Calculated properties

Formula; Space group; Functional; Result; lab value
ZrMgN2; I41/amd; r²SCAN; "volumetric mass density 5.21 g/cc; E_compound − E_competing phases -112 meV/atom; cohesive energy (E_coh) 5.85 eV per atom"; -
CaBi2; Cmcm; r²SCAN; "volumetric mass density 8.13 g/cc; E_compound − E_competing phases 8 meV/atom; cohesive energy (E_coh) 2.83 eV per atom; DOS(EF) 0.29 per eV per atom"; -
defect chalcopyrite manganese thiogallate; -; r²SCAN; "volumetric mass density 3.50 g/cc; E_compound − E_competing phases -17 meV/atom; cohesive energy (E_coh) 3.88 eV per atom"; MnGa2S4 (α, C2/c): density 3.6 g/cm³ (X-ray density)
LaRbS2; R-3m; r²SCAN; "volumetric mass density 3.88 g/cc; E_compound − E_competing phases -156 meV/atom; cohesive energy (E_coh) 4.83 eV per atom"; -
SnB4S7; Pmn21; r2SCAN+rVV10; "volumetric mass density 3.34 g/cc; E_compound − E_competing phases -16 meV/atom; cohesive energy (E_coh) 4.69 eV per atom"; -
beta-cobalt aluminide; -; GGA-PBEsol; "volumetric mass density 6.34 g/cc; E_compound − E_competing phases -108 meV/atom; DOS(EF) 0.35 per eV per atom"; density 6.14 g/cm³ (B2, from lattice parameters)
Y4InN3; Cmcm; r²SCAN; "volumetric mass density 6.06 g/cc; E_compound − E_competing phases 35 meV/atom; cohesive energy (E_coh) 5.75 eV per atom; DOS(EF) 0.23 per eV per atom"; -
Hg3Tl2Te4; C2/c; r2SCAN+rVV10; "volumetric mass density 8.67 g/cc; E_compound − E_competing phases -17 meV/atom; cohesive energy (E_coh) 2.10 eV per atom"; -
Sc5AsSe5; C2/m; r²SCAN; "volumetric mass density 4.78 g/cc; E_compound − E_competing phases -2 meV/atom; cohesive energy (E_coh) 5.13 eV per atom; DOS(EF) 0.34 per eV per atom"; -
Zn6RhMn; Fm-3m; r²SCAN; "volumetric mass density 8.41 g/cc; cohesive energy (E_coh) 2.40 eV per atom"; -
Cu2SnTeSe2; Imm2; r²SCAN; "volumetric mass density 5.89 g/cc; E_compound − E_competing phases 27 meV/atom; cohesive energy (E_coh) 3.34 eV per atom; DOS(EF) 0.01 per eV per atom"; -
Ti2SiAs3; P-4m2; r²SCAN; "volumetric mass density 5.98 g/cc; E_compound − E_competing phases 77 meV/atom; cohesive energy (E_coh) 4.45 eV per atom; DOS(EF) 0.29 per eV per atom"; -
Sn3NiCa; Cmmm; r²SCAN; "volumetric mass density 6.30 g/cc; E_compound − E_competing phases -2 meV/atom; cohesive energy (E_coh) 3.69 eV per atom; DOS(EF) 0.32 per eV per atom"; -
Cu2BaO4; I41/a; r2SCAN+U; "volumetric mass density 5.85 g/cc; E_compound − E_competing phases 47 meV/atom"; -
Nb3N2; Immm; r²SCAN; "volumetric mass density 8.23 g/cc; E_compound − E_competing phases 95 meV/atom; cohesive energy (E_coh) 6.83 eV per atom; DOS(EF) 0.54 per eV per atom"; -
Sc2HfSe4; Cmmm; r²SCAN; "volumetric mass density 6.17 g/cc; E_compound − E_competing phases 21 meV/atom; cohesive energy (E_coh) 5.28 eV per atom; DOS(EF) 0.47 per eV per atom"; -
BiSb3Te3; R3m; r2SCAN+rVV10; "volumetric mass density 6.90 g/cc; E_compound − E_competing phases 13 meV/atom; cohesive energy (E_coh) 2.77 eV per atom"; -
Li2Co3NbO8; P63mc; r2SCAN+U; "volumetric mass density 5.23 g/cc; E_compound − E_competing phases 36 meV/atom"; -
spinel sodium tungstate; -; r²SCAN; "volumetric mass density 5.20 g/cc; E_compound − E_competing phases -78 meV/atom; cohesive energy (E_coh) 5.41 eV per atom"; -
TlHoTe2; R-3m; r²SCAN; "volumetric mass density 7.51 g/cc; E_compound − E_competing phases -56 meV/atom"; density 7.48 g/cm³ (α-NaFeO2 type, X-ray density)
MgSm2S4; Fd-3m; r2SCAN+rVV10; "volumetric mass density 4.18 g/cc; E_compound − E_competing phases 90 meV/atom"; -
ordered MgSe0.2S0.8; R-3m; r2SCAN+rVV10; "volumetric mass density 3.03 g/cc; E_compound − E_competing phases 8 meV/atom; cohesive energy (E_coh) 4.05 eV per atom"; -
SnAuK; C2/m; r²SCAN; "volumetric mass density 6.47 g/cc; E_compound − E_competing phases 20 meV/atom; cohesive energy (E_coh) 2.85 eV per atom; DOS(EF) 0.34 per eV per atom"; -
In4CdSr; Cmcm; r²SCAN; "volumetric mass density 6.66 g/cc; E_compound − E_competing phases 39 meV/atom; cohesive energy (E_coh) 2.38 eV per atom; DOS(EF) 0.34 per eV per atom"; -